aluminum substituting for indium near the interface of amorphous Al2O3 on amorphous In3GaZn2O8, 2.3 Å into the amorphous In3GaZn2O8 from interface 1, at a site bonded to 5 O / TASK (remark: one site in one model; shallow levels aren't counted) / stable charge q between the valence and conduction band edges of a-In3GaZn2O8 0.00 e
Zn/Mo co-doped rocksalt GaN with 25% Zn and 8.33% Mo on the cation sites, stress-free, one quasi-random Ga32Zn12Mo4N48 cell / HSE06 on r2SCAN+rVV10 geometries (remark: not checked against measurements; an electronic state is unsure) / valence band offset relative to the wurtzite phase (anion-aligned) -0.73 eV / lowest unoccupied level relative to that of the wurtzite phase, aligned at the anions 0.28 eV